1. Ta$_{4}$SeS (P4mm, tetragonal): the Boltzmann equation for a metal (r2SCAN, scaled by Ziman's formula, with PBEsol's spin-orbit correction) r2SCAN Ziman electron-phonon resistivity at 77 K, SOC-corrected where applicable 22.85 μΩ·cm